{"compound": "Al6 Hf1 Nb5 Pd4", "space_group": "No. 38", "method": "r²SCAN", "formation energy [eV per atom]": -0.33}
{"compound": "C1 In2 N1 V4", "space_group": "No. 164", "method": "SOGGA", "density of states within about 0.4 eV of the Fermi level [states/eV per atom]": 0.781}